Q: What does r2SCAN+rVV10 give for the reaction Ru(tmm)(CO)3 → Ru(tmm)(CO)2* + CO (Ru(tmm)(CO)3 = tricarbonyl(trimethylenemethane)ruthenium) at a full inhibitor layer of pinacolborane (bound by HBpin + H* → BC6H12O2* + H2; 1.7 per nm²), less one molecule per cell, on amorphous Si3N4 with 4.3 NH2 and 4.3 NH per nm² (1.16 nm² cell) (remark: an unconfirmed saddle; one patch of a glass that a learned potential made; the slab has a lower form)?
A: The transition-state Bader charge of the reacting N atom is -1.55 e, the transition-state Bader charge of the reacting Ru atom is 0.87 e and the transition-state Bader charge of the reacting C atom is 1.08 e.